Computed values

DFT (r2SCAN) gives the point defect S_Cl in FrCdCl3 (space group P63/mmc, #194) (site fraction 1/18) a net spin moment of the cell of 0.999 μB and a largest spin moment on one atom of 0.536 μB.
TASK predicts that the point defect Cd_Ag in silver chromium thiophosphate (space group P2/c, #13) (site fraction 1/4) (remark: not the ground state) has a net spin moment of the cell of 13 μB and a largest spin moment on one atom of 3.452 μB.
r2SCAN+D3(BJ)-ATM predicts that the point defect Al_Se⁰ in copper aluminum diselenide (space group P42/m, #84) (periodic cell with 32 atoms) has a net spin moment of the cell of 1 μB and a largest spin moment on one atom of 0.087 μB.
PBEsol+U predicts that the point defect Os_i⁰ in BaOsCoO6 (space group P312, #149) (periodic cell with 27 atoms) has a net spin moment of the cell of 9 μB and a largest spin moment on one atom of 2.076 μB.
PBEsol+D3 gives the point defect N_O (5-fold site) in lithium sodium carbonate (space group P-62m, #189) (site fraction 1/18) a net spin moment of the cell of 1 μB and a largest spin moment on one atom of 0.745 μB.
DFT-PBEsol gives the point defect Li_i⁰ in NaAcTe2 (space group R-3m, #166) (periodic cell with 28 atoms) (remark: doubtful) a net spin moment of the cell of 0.189 μB and a largest spin moment on one atom of 0.012 μB.
DFT-PBEsol predicts that the point defect Al_Sn (site 2 of 2) in SnTaO3 (space group C2, #5) (site fraction 1/6) (remark: doubtful: the moment doesn't fit the electron count, so bands are partly filled on this k-mesh) has a net spin moment of the cell of 0.552 μB and a largest spin moment on one atom of 0.024 μB.
DFT-PBEsol gives the point defect Pb_Al (site 1 of 5) in ordered AlP0.2Sb0.8 (space group R3m, #160) (site fraction 1/20) (remark: doubtful: the moment doesn't fit the electron count, so bands are partly filled on this k-mesh) a net spin moment of the cell of 0.556 μB and a largest spin moment on one atom of 0.069 μB.
rVV10 gives the point defect Te_Ga⁰ (site 4 of 4) in ordered GaTe0.25S0.75 (space group P3m1, #156) (periodic cell with 32 atoms) a net spin moment of the cell of 0.984 μB and a largest spin moment on one atom of 0.176 μB.
LAK predicts that vanadium substituting for germanium in half-Heusler TiPtGe (space group F-43m, #216) (V doping level: 25%) (remark: doubtful: the moment doesn't fit the electron count, so bands are partly filled on this k-mesh) has a net spin moment of the cell of 2.763 μB and a largest spin moment on one atom of 2.032 μB.
DFT-PBEsol gives a neutral Na vacancy (site 2 of 2) in Na2ScAgCl6 (space group R3) (30-atom cell) a net spin moment of the cell of 1 μB and a largest spin moment on one atom of 0.228 μB.
LDA+U predicts that K substituting for Rb in RbUO3 (space group Pm-3m) (1 in 8) has a net spin moment of the cell of 8 μB and a largest spin moment on one atom of 0.854 μB.
r2SCAN+rVV10 gives the point defect V_F⁰ (site 1 of 3) in SrCrF5 (space group C2/c, #15) (periodic cell with 28 atoms) a net spin moment of the cell of 13 μB and a largest spin moment on one atom of 2.762 μB.
LAK predicts that the point defect V_Ga⁰ (next to 3 N) in Ga3N2As (space group P63mc, #186) (periodic cell with 48 atoms) (remark: doubtful) has a net spin moment of the cell of 0.213 μB and a largest spin moment on one atom of 0.156 μB.
HSE12s predicts that the point defect V_Cl⁰ in americium(III) chloride (space group P63/m, #176) (periodic cell with 24 atoms) has a net spin moment of the cell of 37 μB and a largest spin moment on one atom of 6.822 μB.
TASK predicts that the point defect Re_Mo (next to 3 S and 3 Se) in MoSSe (space group P3m1, #156) (site fraction 1/12) has a net spin moment of the cell of 0.972 μB and a largest spin moment on one atom of 0.430 μB.